## GeTi₂C₂Sn in I4̄m2
HISS results
volume: 17 Å³/atom

## Ni₄Co in I4/mmm
GGA-PBEsol results
net magnetic moment μ: 0.8 Bohr magnetons per atom